When the 193Ir Mössbauer parameters of FeCo2Ir in No. 225 is calculated with r2SCAN, the isomer shift against Ir metal (Ir) is 0.64 mm/s.
When the 193Ir Mössbauer parameters of Ir2ZrGe in No. 63 is calculated with r2SCAN, the isomer shift against Ir metal (Ir) is 0.03 mm/s.
When the 193Ir Mössbauer parameters of FeIrSi in No. 62 is calculated with r2SCAN, the isomer shift against Ir metal (Ir) is 0.03 mm/s.
When the 193Ir Mössbauer parameters of Mg3IrAg in No. 63 is calculated with r2SCAN, the isomer shift against Ir metal (Ir) is 0.33 mm/s.
When the 193Ir Mössbauer parameters of Mn5Ir in No. 65 is calculated with r2SCAN, the isomer shift against Ir metal (Ir) is 0.88 mm/s.
We ran r2SCAN on the 193Ir Mössbauer spectrum of MgWIr2 in P4/mmm and found that its isomer shift against Ir metal (Ir) is 0.67 mm/s.
We ran r2SCAN on the 193Ir Mössbauer parameters of LiBa3Ir2O9 in No. 194 and found that its isomer shift against Ir metal (Ir) is 0.44 mm/s.
When the 193Ir Mössbauer parameters of Hf2ZrCoIr2Al3 in No. 38 is calculated with r2SCAN, the isomer shift against Ir metal (Ir) is 1.68 mm/s.
When the 193Ir Mössbauer parameters of IrPd2In3 in No. 65 is calculated with r2SCAN, the isomer shift against Ir metal (Ir) is -1.27 mm/s.
We ran r2SCAN on the 193Ir Mössbauer parameters of SrNiIrSn2 in No. 119 and found that its isomer shift against Ir metal (Ir) is -0.46 mm/s.
We ran r2SCAN on the 193Ir Mössbauer spectrum of Ir2NiGa in P4/mmm and found that its isomer shift against Ir metal (Ir) is -0.72 mm/s.
We ran r2SCAN on the 193Ir Mössbauer spectrum of LaIrSe3 in Pnma and found that its isomer shift against Ir metal (Ir) is -0.98 mm/s.
We ran r2SCAN on the 193Ir Mössbauer parameters of Sc4IrAl12 in No. 229 and found that its isomer shift against Ir metal (Ir) is 0.58 mm/s and its quadrupole splitting (Ir) is 0.00 mm/s.
When the 193Ir Mössbauer parameters of Rh2RuIrSe8 in No. 10 is calculated with r2SCAN, the isomer shift against Ir metal (Ir) is -0.71 mm/s.
When the 193Ir Mössbauer parameters of BaIr2Sn2 in No. 139 is calculated with r2SCAN, the isomer shift against Ir metal (Ir) is 0.85 mm/s.
We ran r2SCAN on the 193Ir Mössbauer parameters of Ti3RuIr2 in No. 123 and found that its isomer shift against Ir metal (Ir) is 1.20 mm/s.
When the 193Ir Mössbauer spectrum of ScMgIrPt in F-43m is calculated with r2SCAN, the isomer shift against Ir metal (Ir) is 0.54 mm/s and the quadrupole splitting (Ir) is 0.00 mm/s.
When the 193Ir Mössbauer parameters of ZnCrIrO6 in No. 102 is calculated with r2SCAN, the isomer shift against Ir metal (Ir) is 0.53 mm/s.
When the 193Ir Mössbauer parameters of Mg3IrAl3Si2 in No. 189 is calculated with r2SCAN, the isomer shift against Ir metal (Ir) is 1.02 mm/s.
We ran r2SCAN on the 193Ir Mössbauer parameters of Sc11Ir4Ga9 in No. 65 and found that its isomer shift against Ir metal (Ir) is 1.65 mm/s.
When the 193Ir Mössbauer parameters of Hf2Ni2Ir2ZnAl in No. 115 is calculated with r2SCAN, the isomer shift against Ir metal (Ir) is 1.42 mm/s.
We ran r2SCAN on the 193Ir Mössbauer spectrum of CaRuIrC2 in I-4m2 and found that its isomer shift against Ir metal (Ir) is -0.10 mm/s.
When the 193Ir Mössbauer parameters of MgRh14Ir in No. 123 is calculated with r2SCAN, the isomer shift against Ir metal (Ir) is 0.80 mm/s.
When the 193Ir Mössbauer parameters of CaScHfIr2 in No. 119 is calculated with r2SCAN, the isomer shift against Ir metal (Ir) is 2.70 mm/s.
We ran r2SCAN on the 193Ir Mössbauer parameters of PtIrO4 in No. 109 and found that its isomer shift against Ir metal (Ir) is -0.95 mm/s.
When the 193Ir Mössbauer parameters of CaZr2Ir2 in No. 139 is calculated with r2SCAN, the isomer shift against Ir metal (Ir) is 2.74 mm/s.
We ran r2SCAN on the 193Ir Mössbauer parameters of LaIrCu4 in No. 65 and found that its isomer shift against Ir metal (Ir) is 0.64 mm/s.
We ran r2SCAN on the 193Ir Mössbauer parameters of FeCo7Ir2 in No. 2 and found that its isomer shift against Ir metal (Ir) is 0.92 mm/s.
We ran r2SCAN on the 193Ir Mössbauer parameters of Hf4IrCu in No. 123 and found that its isomer shift against Ir metal (Ir) is 1.32 mm/s.
We ran r2SCAN on the 193Ir Mössbauer parameters of Ti2IrPd in No. 123 and found that its isomer shift against Ir metal (Ir) is 1.54 mm/s.
When the 193Ir Mössbauer parameters of RhIrAl2 in No. 123 is calculated with r2SCAN, the isomer shift against Ir metal (Ir) is -0.51 mm/s.
We ran r2SCAN on the 193Ir Mössbauer spectrum of Mg8IrIn2 in Immm and found that its isomer shift against Ir metal (Ir) is 0.46 mm/s.